Simulation summary

MACE-MPA-0 (machine-learned potential) run on NbVC (space group P4/nmm) (remark: without LO-TO splitting) finished: ω_max(Γ) = 604 cm⁻¹
PET-OMat-S+D3(BJ) (machine-learned potential) run on ordered AlSe0.5S0.5 (space group #187) (remark: without LO-TO splitting) finished: ω_max(Γ) = 471 cm⁻¹
DFT-PBEsol run on SrClI (space group #216) (remark: without LO-TO splitting) finished: ω_max(Γ) = 121 cm⁻¹
DFT-PBEsol run on anti-Ruddlesden-Popper Ca4Sb2O, +0.8% biaxial strain in the (001) plane (remark: without LO-TO splitting) finished: ω_max(Γ) = 329 cm⁻¹
PBE+D3(BJ)-ATM run on InY2N3 (space group #164), at 15 GPa (remark: without LO-TO splitting) finished: ω_max(Γ) = 611 cm⁻¹
DFT-PBEsol run on defect chalcopyrite mercury thiogallate (remark: without LO-TO splitting) finished: ω_max(Γ) = 359 cm⁻¹
PBE+D3(BJ) run on ordered WS1.5Se0.5 (space group #156), +0.5% biaxial strain in the (0001) plane (remark: without LO-TO splitting) finished: ω_max(Γ) = 428 cm⁻¹
PET-MAD-S 1.6 (machine-learned potential) run on VSr2AlO6 (space group #123) (remark: without LO-TO splitting) finished: ω_max(Γ) = 707 cm⁻¹
PET-OMat-S (machine-learned potential) run on AlCu (space group #123) (remark: doubtful: it relaxed to a cell whose proportions differ from the given one's by over 8%; without LO-TO splitting) finished: ω_max(Γ) = 256 cm⁻¹
PBE+D3(BJ) run on ordered AlTe0.25Se0.5S0.25, nanosheet (remark: without LO-TO splitting) finished: ω_max(Γ) = 464 cm⁻¹
PET-MAD-S 1.6 (machine-learned potential) run on CaSrBi (space group Imm2) (remark: without LO-TO splitting) finished: ω_max(Γ) = 175 cm⁻¹
DFT-PBE run on ordered TiSi0.5Ge0.5 (space group #10), +3% biaxial strain in the (001) plane, other dimensions held (remark: without LO-TO splitting) finished: ω_max(Γ) = 297 cm⁻¹
GFN1-xTB (tight binding) run on CuPt-ordered GaP0.5As0.5 (space group #160), on the lattice of Al2PAs (remark: without LO-TO splitting) finished: ω_max(Γ) = 347 cm⁻¹
DFT-PBEsol run on Mg3S2Se (space group #119) (remark: without LO-TO splitting) finished: ω_max(Γ) = 367 cm⁻¹
PET-MAD-S 1.6+D3(BJ) (machine-learned potential) run on AlGa2Sb3 (space group #44), at 6 GPa (remark: without LO-TO splitting) finished: ω_max(Γ) = 360 cm⁻¹
DFT-PBEsol run on HfIn2MgO6 (space group #164), +2.25% uniaxial strain along [11-20] (remark: without LO-TO splitting) finished: ω_max(Γ) = 663 cm⁻¹